Computed values

Formula	Case	Theory	E_ads(O) from RPBE [eV]
D023-ZrGa3	(100) surface	RPBE	-0.47